Computed values

Formula & Space group & Case & Functional & Result \\
\hline
Al4NiCo3 & Im-3m, no. 229 & - & GGA-PBEsol & D(E) averaged from about 0.2 eV below to about 0.2 eV above E_F 0.586 states/eV per atom; electron spin polarization in an energy window around E_F 22.34 %; maximum site-projected spin moment 0.236 Bohr magnetons \\
GaNi2Cu2Zr & Imm2, no. 44 & +0.5% equibiaxial strain in (001) & GGA-PBEsol & calculated band gap 0.00 eV \\